DFT results

Within HISS, a Ga vacancy with added H near the interface of amorphous SiO2 on amorphous InGaZnO4 (model 2) (depth in a-InGaZnO4 = 2.4 Å, relative to interface 1) (remark: one site in one model; a metastable level in HSE06; the glass itself may hold the carrier; the defect moves or rebonds away from this site; includes a wider rearrangement of the stack; its depth differs with its charge; the same calculation in HSE06 missed its lab check) is found to have an E(0/-1) − EV, with EV of amorphous InGaZnO4 of 2.97 eV.
near-interface Al_Ga in an a-Al2O3/a-InGaZnO4 stack (depth in a-InGaZnO4 = 2.2 Å, relative to interface 1) was studied in r2SCAN (remark: one site in one model; a metastable level in HSE06; includes a wider rearrangement of the stack; the same calculation in HSE06 missed its lab check), where its E(+2/+1) − EV, with EV of amorphous InGaZnO4 equals 0.86 eV and its E(+1/0) − EV, with EV of amorphous InGaZnO4 equals 0.03 eV.